First-principles data

a-Si0.59B0.3Ca0.06Ba0.05O1.539N0.134 was studied in r2SCAN with HSE06's shift (remark: a learned potential made the glass), where its calculated optical gap E_opt from Tauc extrapolation equals 5.718 eV and its refractive index at 633 nm equals 1.558.

Within r2SCAN with HSE06's shift, amorphous Ge36Sn5Te59 (remark: a learned potential made the glass; this method failed a lab check: Tauc gap, between like materials) is found to have a calculated optical gap E_opt from Tauc extrapolation of 0.331 eV.

Within r2SCAN with HSE06's shift, amorphous 30.5PbO–17.9ZnO–5.3La2O3–46.3TeO2 (mol%) (remark: a learned potential made the glass) is found to have a calculated optical gap E_opt from Tauc extrapolation of 3.387 eV and a refractive index at 633 nm of 2.144.

Within r2SCAN with HSE06's shift, a-Hf0.62Si0.26Y0.12O0.97N0.647 (remark: a learned potential made the glass) is found to have a calculated optical gap E_opt from Tauc extrapolation of 3.743 eV and a refractive index at 633 nm of 2.219.

Within r2SCAN with HSE06's shift, a-Hf0.5Zr0.34Al0.16O1.326N0.396 (remark: a learned potential made the glass) is found to have a calculated optical gap E_opt from Tauc extrapolation of 3.729 eV and a refractive index at 633 nm of 2.249.

amorphous Ge37As23Se40 was studied in r2SCAN with HSE06's shift (remark: a learned potential made the glass; this method failed a lab check: Tauc gap, between like materials), where its calculated optical gap E_opt from Tauc extrapolation equals 0.962 eV.

amorphous Hf46Si36Zr18 oxide was studied in r2SCAN with HSE06's shift (remark: a learned potential made the glass), where its calculated optical gap E_opt from Tauc extrapolation equals 5.594 eV and its refractive index at 633 nm equals 1.885.

a-Ge36As26Te38 was studied in r2SCAN with HSE06's shift (remark: a learned potential made the glass; this method failed a lab check: Tauc gap, between like materials), where its calculated optical gap E_opt from Tauc extrapolation equals 0.513 eV.

Within r2SCAN with HSE06's shift, a-Sb39Ge25Te36 (remark: a learned potential made the glass; this method failed a lab check: Tauc gap, between like materials) is found to have a calculated optical gap E_opt from Tauc extrapolation of 0.355 eV.

Within r2SCAN with HSE06's shift, a-Ge28Sb27Te23Se22 (remark: a learned potential made the glass; this method failed a lab check: Tauc gap, between like materials) is found to have a calculated optical gap E_opt from Tauc extrapolation of 0.500 eV.

a-Ge10Se54Te36 was studied in r2SCAN with HSE06's shift (remark: a learned potential made the glass; this method failed a lab check: Tauc gap, between like materials), where its calculated optical gap E_opt from Tauc extrapolation equals 0.890 eV.

Within r2SCAN with HSE06's shift, amorphous 43.6La2O3–49.6HfO2–6.8Al2O3 (mol%) (remark: a learned potential made the glass) is found to have a calculated optical gap E_opt from Tauc extrapolation of 5.375 eV and a refractive index at 633 nm of 2.039.

Within r2SCAN with HSE06's shift, a-Sb41Se59 (remark: a learned potential made the glass; this method failed a lab check: Tauc gap, between like materials) is found to have a calculated optical gap E_opt from Tauc extrapolation of 1.351 eV.

Within r2SCAN with HSE06's shift, amorphous 59.9SnO2–14.6In2O3–12.7Ga2O3–12.7ZnO (mol%) (remark: a learned potential made the glass) is found to have a calculated optical gap E_opt from Tauc extrapolation of 2.285 eV and a refractive index at 633 nm of 2.042.

a-Si0.67Al0.24Ba0.09O0.751N0.693 was studied in r2SCAN with HSE06's shift (remark: a learned potential made the glass), where its calculated optical gap E_opt from Tauc extrapolation equals 5.031 eV and its refractive index at 633 nm equals 1.792.

Within r2SCAN with HSE06's shift, amorphous 56.1Ta2O5–19.3La2O3–24.6HfO2 (mol%) (remark: a learned potential made the glass) is found to have a calculated optical gap E_opt from Tauc extrapolation of 4.849 eV and a refractive index at 633 nm of 2.098.

Within r2SCAN with HSE06's shift, amorphous 76.5SiO2–13Li2O–10.5Al2O3 (mol%) (remark: a learned potential made the glass) is found to have a calculated optical gap E_opt from Tauc extrapolation of 6.954 eV and a refractive index at 633 nm of 1.505.

amorphous 39.5HfO2–13Al2O3–24.9SiO2–22.6ZrO2 (mol%) was studied in r2SCAN with HSE06's shift (remark: a learned potential made the glass), where its calculated optical gap E_opt from Tauc extrapolation equals 5.618 eV and its refractive index at 633 nm equals 1.878.

Within r2SCAN with HSE06's shift, amorphous Al39Hf25Sr21Y15 oxide (remark: a learned potential made the glass) is found to have a calculated optical gap E_opt from Tauc extrapolation of 5.621 eV and a refractive index at 633 nm of 1.845.

amorphous 25.9Al2O3–18B2O3–31.7SiO2–24.5GeO2 (mol%) was studied in r2SCAN with HSE06's shift (remark: a learned potential made the glass), where its calculated optical gap E_opt from Tauc extrapolation equals 5.312 eV and its refractive index at 633 nm equals 1.554.

Within r2SCAN with HSE06's shift, amorphous 80Al2O3–20P2O5 (mol%) (remark: a learned potential made the glass) is found to have a calculated optical gap E_opt from Tauc extrapolation of 6.235 eV and a refractive index at 633 nm of 1.601.

Within r2SCAN with HSE06's shift, a-As16Ge9Se46Te29 (remark: a learned potential made the glass; this method failed a lab check: Tauc gap, between like materials) is found to have a calculated optical gap E_opt from Tauc extrapolation of 1.177 eV.

Within r2SCAN with HSE06's shift, amorphous Ge16Se84 (remark: a learned potential made the glass; this method failed a lab check: Tauc gap, between like materials) is found to have a calculated optical gap E_opt from Tauc extrapolation of 1.638 eV.

a-As28Sb23Se25Te24 was studied in r2SCAN with HSE06's shift (remark: a learned potential made the glass; this method failed a lab check: Tauc gap, between like materials), where its calculated optical gap E_opt from Tauc extrapolation equals 0.958 eV.

Within r2SCAN with HSE06's shift, amorphous 79SiO2–21SrO (mol%) (remark: a learned potential made the glass) is found to have a calculated optical gap E_opt from Tauc extrapolation of 6.562 eV and a refractive index at 633 nm of 1.526.

a-Zr0.45Hf0.37La0.18O1.015N0.596 was studied in r2SCAN with HSE06's shift (remark: a learned potential made the glass), where its calculated optical gap E_opt from Tauc extrapolation equals 3.350 eV and its refractive index at 633 nm equals 2.418.

Within r2SCAN with HSE06's shift, amorphous 34.2Y2O3–43SiO2–22.8ZrO2 (mol%) (remark: a learned potential made the glass) is found to have a calculated optical gap E_opt from Tauc extrapolation of 5.701 eV and a refractive index at 633 nm of 1.874.

a-Ge43Si24Se33 was studied in r2SCAN with HSE06's shift (remark: a learned potential made the glass; this method failed a lab check: Tauc gap, between like materials), where its calculated optical gap E_opt from Tauc extrapolation equals 0.820 eV.

Within r2SCAN with HSE06's shift, a-Si29In17Te54 (remark: a learned potential made the glass; this method failed a lab check: Tauc gap, between like materials) is found to have a calculated optical gap E_opt from Tauc extrapolation of 0.857 eV.

amorphous Si64Al36 oxynitride with 42% N was studied in r2SCAN with HSE06's shift (remark: a learned potential made the glass), where its calculated optical gap E_opt from Tauc extrapolation equals 5.429 eV and its refractive index at 633 nm equals 1.779.

amorphous Ta69Ga26Bi5 oxide was studied in r2SCAN with HSE06's shift (remark: a learned potential made the glass), where its calculated optical gap E_opt from Tauc extrapolation equals 4.736 eV and its refractive index at 633 nm equals 2.055.

amorphous 64.2ZrO2–30.5SiO2–5.3Y2O3 (mol%) was studied in r2SCAN with HSE06's shift (remark: a learned potential made the glass), where its calculated optical gap E_opt from Tauc extrapolation equals 5.403 eV and its refractive index at 633 nm equals 1.949.